Crystal & Symmetry & Theory & Result \\
\hline
Ag2CoSn3Se8 & R-3m & r2SCAN & DOS at EF with SOC 0.20 per eV per atom \\
tetragonal Bi4 Pd3 Pt1 Sr2 & P-4m2, #115 & r2SCAN+rVV10 & DOS at EF with SOC 0.46 per eV per atom \\
orthorhombic Au1 Rh1 Ta1 & Imm2, #44 & r2SCAN & DOS at EF with SOC 0.40 per eV per atom \\
Ba3Sn4Bi4 & Immm & r2SCAN+rVV10 & DOS at EF with SOC 0.39 per eV per atom \\
monoclinic B1 Ge2 Ir2 Sr2 & C2/m, #12 & r2SCAN & DOS at EF with SOC 0.29 per eV per atom \\
monoclinic As2 Sb1 Te3 Y6 & C2/m, #12 & r2SCAN+rVV10 & DOS at EF with SOC 0.34 per eV per atom \\
CaIrIn3Ga & Pmma & r2SCAN & DOS at EF with SOC 0.20 per eV per atom \\
rhombohedral S10 Ta4 Ti1 & R3m, #160 & r2SCAN+rVV10 & DOS at EF with SOC 0.52 per eV per atom; cohesive energy with SOC 5.70 eV per atom \\
Ta2WGe6 & C222 & r2SCAN & DOS at EF with SOC 0.26 per eV per atom \\
MnAu3Al2 & Cmmm & r2SCAN & DOS at EF with SOC 0.29 per eV per atom \\
MgPt2Si & Cmcm & r2SCAN & DOS at EF with SOC 0.23 per eV per atom; cohesive energy with SOC 4.96 eV per atom \\
tetragonal Fe1 Pt1 V2 & P4/mmm, #123 & r2SCAN & DOS at EF with SOC 0.83 per eV per atom; cohesive energy with SOC 5.04 eV per atom \\
monoclinic Mn1 S4 Se2 Ta2 & Cc, #9 & r2SCAN+rVV10 & DOS at EF with SOC 0.50 per eV per atom \\
orthorhombic C4 Ir1 Ti6 & Cmcm, #63 & r2SCAN & DOS at EF with SOC 0.28 per eV per atom; cohesive energy with SOC 6.82 eV per atom \\
monoclinic Ca1 Hf2 N6 Zr3 & C2/m, #12 & r2SCAN & DOS at EF with SOC 0.21 per eV per atom; cohesive energy with SOC 6.83 eV per atom \\
tetragonal Ga2 Ta2 Y1 & I4/mmm, #139 & r2SCAN & DOS at EF with SOC 0.67 per eV per atom \\
SrLa3Y2Te6 & C2/m & r2SCAN+rVV10 & DOS at EF with SOC 0.61 per eV per atom \\
tetragonal Au1 In1 La2 & P4/mmm, #123 & r2SCAN & DOS at EF with SOC 0.77 per eV per atom \\
monoclinic F7 Na3 Tl1 & Cm, #8 & r2SCAN & DOS at EF with SOC 0.07 per eV per atom \\
U3Al2Si3 & I4cm & r2SCAN & DOS at EF with SOC 0.79 per eV per atom \\
tetragonal Au1 Ca1 Ge2 Zn1 & I-4m2, #119 & r2SCAN & DOS at EF with SOC 0.21 per eV per atom \\
Pd2AsTe & P21/c & r2SCAN & DOS at EF with SOC 0.48 per eV per atom \\
W2Ni8Pt & C2/m & r2SCAN & DOS at EF with SOC 0.75 per eV per atom; cohesive energy with SOC 5.21 eV per atom \\
Rb2Hg7 & P-3m1 & r2SCAN & DOS at EF with SOC 0.34 per eV per atom \\